Computed values

We ran r2SCAN+rVV10 on cesium tetrachloroaurate in C2/c and found that its density ρ is 4.34 g/cm^3 and its atomisation energy per atom is 2.85 eV atom⁻¹. Experiment gives it a density of 4.118 g/cm³ (monoclinic).
When V2CP MAX phase in P63/mmc is calculated with r²SCAN, the density ρ is 5.46 g/cm^3, the formation energy with respect to competing phases is -21 meV atom⁻¹, the atomisation energy per atom is 5.87 eV atom⁻¹ and the N(E_F) is 0.41 per eV per atom. As measured, it has a density of 5.38 g/cm³.
When YbNiGe in Pnma is calculated with r²SCAN, the density ρ is 9.81 g/cm^3, the formation energy with respect to competing phases is -35 meV atom⁻¹, the atomisation energy per atom is 4.22 eV atom⁻¹ and the N(E_F) is 1.08 per eV per atom.
We ran PBE on CsBrO3 in R3m and found that its density ρ is 3.89 g/cm^3, its formation energy with respect to competing phases is 84 meV atom⁻¹ and its atomisation energy per atom is 2.93 eV atom⁻¹.
We ran r²SCAN on ScUHf2N4 in R3m and found that its density ρ is 11.76 g/cm^3, its formation energy with respect to competing phases is 42 meV atom⁻¹, its atomisation energy per atom is 7.08 eV atom⁻¹ and its N(E_F) is 0.34 per eV per atom.
We ran r2SCAN+U on LiCaVO4 in Imma and found that its density ρ is 3.18 g/cm^3.
When RbBiO2 in C2/c is calculated with r²SCAN, the density ρ is 6.34 g/cm^3 and the atomisation energy per atom is 3.64 eV atom⁻¹.
We ran r²SCAN on LuPa2Sc2Pt5 in P21/m and found that its density ρ is 13.72 g/cm^3, its formation energy with respect to competing phases is -1 meV atom⁻¹, its atomisation energy per atom is 6.58 eV atom⁻¹ and its N(E_F) is 0.84 per eV per atom.
We ran PBE on KBaTa2O6 in Fm-3m and found that its density ρ is 7.80 g/cm^3, its formation energy with respect to competing phases is -15 meV atom⁻¹, its atomisation energy per atom is 6.57 eV atom⁻¹ and its N(E_F) is 0.18 per eV per atom.
We ran r2SCAN+rVV10 on GeAs in C2 and found that its density ρ is 5.31 g/cm^3, its formation energy with respect to competing phases is 116 meV atom⁻¹, its atomisation energy per atom is 3.50 eV atom⁻¹ and its N(E_F) is 0.29 per eV per atom. Experimentally, GeAs (tetragonal high-pressure phase (distorted NaCl), quenched, I4mm) has a density of 6.1 g/cm³ (X-ray density).
We ran r2SCAN+U on FeAlF6 in R-3 and found that its density ρ is 3.51 g/cm^3 and its formation energy with respect to competing phases is 13 meV atom⁻¹.
We ran r2SCAN+rVV10 on CaTl2Pb2 in C2/m and found that its density ρ is 9.88 g/cm^3, its atomisation energy per atom is 2.88 eV atom⁻¹ and its N(E_F) is 0.457 per eV per atom.
When Mg4Ni3O8 in I4/mmm is calculated with r²SCAN, the density ρ is 4.67 g/cm^3, the formation energy with respect to competing phases is -14 meV atom⁻¹ and the atomisation energy per atom is 5.04 eV atom⁻¹.
When Cd(OH)Cl·4H2O in P1 is calculated with r2SCAN+rVV10, the density ρ is 2.53 g/cm^3 and the atomisation energy per atom is 3.47 eV atom⁻¹.
We ran PBE on ordered Cs1.5KNa0.5Sb in Pmn21 and found that its density ρ is 3.23 g/cm^3, its formation energy with respect to competing phases is 11 meV atom⁻¹ and its atomisation energy per atom is 1.69 eV atom⁻¹.
When Lu2Pt3Sn3 in P63/mcm is calculated with r²SCAN, the density ρ is 12.32 g/cm^3, the formation energy with respect to competing phases is 118 meV atom⁻¹, the atomisation energy per atom is 5.32 eV atom⁻¹ and the N(E_F) is 0.35 per eV per atom.
When KFe2OF5 in Immm is calculated with r2SCAN+U, the density ρ is 3.56 g/cm^3.
We ran r2SCAN+D4 on sulfuric acid in P21/c and found that its density ρ is 2.31 g/cm^3 and its formation energy with respect to competing phases is -33 meV atom⁻¹.
When ThAsSe in P4/nmm is calculated with r2SCAN+rVV10, the density ρ is 8.86 g/cm^3, the formation energy with respect to competing phases is 7 meV atom⁻¹, the atomisation energy per atom is 5.70 eV atom⁻¹ and the N(E_F) is 0.33 per eV per atom.
When LuRhS3 in Pnma is calculated with r²SCAN, the density ρ is 6.87 g/cm^3, the formation energy with respect to competing phases is 106 meV atom⁻¹ and the atomisation energy per atom is 5.10 eV atom⁻¹.
When Mn4SnBi3 in Pmm2 is calculated with r²SCAN, the density ρ is 8.54 g/cm^3, the formation energy with respect to competing phases is 17 meV atom⁻¹, the atomisation energy per atom is 2.91 eV atom⁻¹ and the N(E_F) is 0.31 per eV per atom.
We ran r2SCAN+U on RbFePdF6 in I-4 and found that its density ρ is 3.85 g/cm^3 and its formation energy with respect to competing phases is 81 meV atom⁻¹.
When LiCuGe in Pnma (nonmagnetic calculation) is calculated with r²SCAN, the density ρ is 5.30 g/cm^3, the atomisation energy per atom is 3.31 eV atom⁻¹ and the N(E_F) is 0.229 per eV per atom.
We ran r²SCAN on ZrFeBe2 in R-3m (nonmagnetic calculation) and found that its density ρ is 5.70 g/cm^3, its atomisation energy per atom is 4.51 eV atom⁻¹ and its N(E_F) is 0.66 per eV per atom.
When AcOI in P4/nmm is calculated with r2SCAN+rVV10, the density ρ is 7.36 g/cm^3, the formation energy with respect to competing phases is -191 meV atom⁻¹ and the atomisation energy per atom is 5.82 eV atom⁻¹.
When neptunium diselenide in Immm is calculated with r2SCAN+rVV10, the density ρ is 8.68 g/cm^3, the atomisation energy per atom is 5.07 eV atom⁻¹ and the N(E_F) is 0.67 per eV per atom.
We ran r²SCAN on KFe2S3 in Cmcm and found that its density ρ is 2.97 g/cm^3, its formation energy with respect to competing phases is -32 meV atom⁻¹ and its atomisation energy per atom is 4.08 eV atom⁻¹. Experiment gives it a density of 3.1 g/cm³ (rasvumite, measured specific gravity).
When Mo5O14Cl2 in Cm is calculated with r²SCAN, the density ρ is 3.95 g/cm^3, the formation energy with respect to competing phases is 29 meV atom⁻¹ and the atomisation energy per atom is 5.29 eV atom⁻¹.
When AuIBr in P-1 is calculated with optB86b-vdW, the density ρ is 6.98 g/cm^3.
We ran r2SCAN+rVV10 on TaI4Br in Pmmn and found that its density ρ is 4.81 g/cm^3, its formation energy with respect to competing phases is 76 meV atom⁻¹ and its atomisation energy per atom is 3.16 eV atom⁻¹.
We ran r²SCAN on TaVCo in Cmcm and found that its density ρ is 11.80 g/cm^3, its formation energy with respect to competing phases is 12 meV atom⁻¹, its atomisation energy per atom is 5.96 eV atom⁻¹ and its N(E_F) is 1.11 per eV per atom.
When CaTiN2 in R-3m is calculated with PBE, the density ρ is 4.13 g/cm^3, the formation energy with respect to competing phases is 45 meV atom⁻¹, the atomisation energy per atom is 5.79 eV atom⁻¹ and the N(E_F) is 0.01 per eV per atom.